Compound & Space group & System & Theory & Remark & Result \\
\hline
trigonal Cs6OSe2 & P-3m1 & - & MVS & doubtful & direction-averaged hole mass m_h (harmonic mean) 4.674 m_0 \\
monoclinic NaLiMgZrSe4 & P2/m & uniaxial [100] strain of -1% & PBEsol & - & direction-averaged hole mass m_h (harmonic mean) 0.402 m_0; E_strained − E_unstrained 0.545 meV per atom; uniaxial stress (tension positive) -0.790 GPa \\